DFT results

Cl7MnW (space group P4_2/mmc) was studied in r2SCAN+U, where its net magnetization equals 0.00 μ_B/atom.

NaMnP (space group P4/nmm) was studied in DFT-PBE, where its formation enthalpy equals -0.49 eV atom⁻¹.

Within DFT-HSE06, half-Heusler GePdTi is found to have a theoretical band gap Eg of 0.97 eV.

Within DFT-r2SCAN, Ba2CrNpO6 (space group P4/mmm) is found to have a ρ of 7.52 g cm⁻³ and an E_coh of 5.94 eV atom⁻¹.